Calculated properties

Q: What does rev-vdW-DF2 give for MgHg₂O₃ (space group P1, triclinic)?
A: The volume is 14.4 Å³ per atom.

Q: What does HSE06+D3(BJ) give for a 2D slab of ThNAt (space group P4/nmm, tetragonal) (3 monolayers)?
A: The electron affinity is 2.50 eV.

Task: estimate the MACE-MPA-0 (machine-learned potential) result for Y5TaNbO12 (space group C2).
Answer: transverse speed of sound in a polycrystal 3.228 km/s and elastic Debye temperature 449.2 K

Q: What does MS-PBEl give for Cs₂AgAs (space group Cmcm, orthorhombic)?
A: The hole mass (harmonic mean over directions) is 1.376 m_e.

Q: What does PBEsol give for Hf₂ZrRu₃Co₃Al₃ (space group Imm2, orthorhombic)?
A: The volume is 14.2 Å³ per atom.

Task: estimate the HISS result for Ti₁₃Mo₁₃Si₂C₂₄ (space group R3, rhombohedral) (near configuration) (remark: doubtful: the cells may differ in a second way, such as a distortion that only some of them made, so their differences needn't come from the stated change).
Answer: density of states within about 0.4 eV of the Fermi level 0.062 states/eV per atom

Task: estimate the r²SCAN result for a (100) slab of PdAu₄In (space group C2/m, monoclinic) (13.0 Å thick film).
Answer: surface energy 1.03 J/m²

Task: estimate the HSE06 result for palladium on the platinum site in RhPt₃Al₄ (space group R3, rhombohedral) (1 in every 12 substituted).
Answer: substitution energy 0.22 eV

Q: What does PBEsol give for As substituting for P in TaRhP (space group Pnma) (1 in 8)?
A: The density of states within about 0.4 eV of the Fermi level is 0.560 states/eV per atom.

Task: estimate the PBEsol+DMFT result for Zr₂Ru₃NiSi₃ (space group Amm2, orthorhombic).
Answer: calculated band gap 0.00 eV

Q: What does r2SCAN+SOC give for BaVAs2O8 (space group C2/m)?
A: The magnetic moment is 0.08 μB per atom.

Q: What does WC give for the (001) surface of V8Mo4Cr (space group C2/m) (9.1 Å film) (remark: doubtful: it includes the strain energy of another functional's geometry)?
A: The surface energy is 3.41 J/m².

Q: What does r²SCAN give for a (001) slab of Ir₂Si (space group Pnma, orthorhombic) (3.8 Å thick film)?
A: The density of states within about 0.2 eV of the Fermi level is 1.003 states/eV per atom.

Task: estimate the LDA result for neutral zirconium on the copper site in Sc₂ZrNiCu₂Al₃ (space group Amm2, orthorhombic) (36 atoms per supercell).
Answer: density of states within about 0.4 eV of the Fermi level 0.717 states/eV per atom

Task: estimate the r²SCAN result for a neutral Ca vacancy in Ca2Pt7CuP3 (space group I-4m2) (26-atom cell).
Answer: density of states within about 0.4 eV of the Fermi level 0.454 states/eV per atom

Q: What does PBEsol give for Y₅Sc₄In₄ (space group I4/m, tetragonal)?
A: The volume is 26.2 Å³ per atom.